Cr<sub>2</sub>Nb<sub>2</sub>C<sub>3</sub>Si (P3m1) / DFT-LDA / near-Fermi-level density of states (DOS, window half-width ≈ 0.4 eV) 0.735 states/eV per atom / spin polarisation in the vicinity of the Fermi level 14.12 % / max. atomic spin moment m<sub>s</sub> 1.101 μ_B
MoAl<sub>5</sub> (P6<sub>3</sub>22) / optB86b-vdW / near-Fermi-level density of states (DOS, window half-width ≈ 0.4 eV) 0.202 states/eV per atom
WVO4 (Cmmm), no spin / GGA-PBEsol / near-Fermi-level density of states (DOS, window half-width ≈ 0.4 eV) 0.616 states/eV per atom
TaWMo<sub>2</sub>N<sub>4</sub> (P3m1), uniaxial strain ∥ [0001]: -0.5% / GGA-PBEsol / near-Fermi-level density of states (DOS, window half-width ≈ 0.4 eV) 0.405 states/eV per atom / total energy per atom referenced to zero strain 0.615 meV per atom / uniaxial tensile stress (negative in compression) -3.675 GPa
ordered Ba<sub>0.5</sub>Sr<sub>0.5</sub>Pt<sub>5</sub> (P6/mmm) / GGA-PBE / near-Fermi-level density of states (DOS, window half-width ≈ 0.4 eV) 0.744 states/eV per atom
Ru<sub>3</sub>Ni<sub>5</sub>Ge<sub>2</sub>Si<sub>2</sub> (P3m1), biaxially strained by +1.6% in the (0001) plane / r²SCAN / near-Fermi-level density of states (DOS, window half-width ≈ 0.4 eV) 0.597 states/eV per atom
Ta<sub>2</sub>NbCo<sub>9</sub> (P4/mmm), uniaxial strain ∥ [110]: -1.5% / GGA-PBE / near-Fermi-level density of states (DOS, window half-width ≈ 0.4 eV) 1.066 states/eV per atom / total energy per atom referenced to zero strain 3.394 meV per atom / uniaxial tensile stress (negative in compression) -5.921 GPa
Co<sub>3</sub>Ni<sub>2</sub>Si<sub>10</sub> (C2/m), +1.5% shear deformation between [010] and [001] / r²SCAN / near-Fermi-level density of states (DOS, window half-width ≈ 0.4 eV) 0.193 states/eV per atom
HfZrRuN3 (P21/m) / DFT-LDA / near-Fermi-level density of states (DOS, window half-width ≈ 0.4 eV) 0.336 states/eV per atom
Hf3ZrN2 (Amm2) / GGA-PBE / near-Fermi-level density of states (DOS, window half-width ≈ 0.4 eV) 0.440 states/eV per atom
ordered Na<sub>0.5</sub>Li<sub>0.5</sub>Sn<sub>2</sub>O<sub>3</sub> (P-3m1), with the lattice vectors of NaLiNi<sub>4</sub>O<sub>6</sub> / GGA-PBE (remark: doubtful) / near-Fermi-level density of states (DOS, window half-width ≈ 0.4 eV) 0.289 states/eV per atom
Co<sub>7</sub>Ge<sub>4</sub> (P-6m2) / AM05 / near-Fermi-level density of states (DOS, window half-width ≈ 0.4 eV) 1.117 states/eV per atom / spin polarisation in the vicinity of the Fermi level -22.45 % / max. atomic spin moment m<sub>s</sub> 0.830 μ_B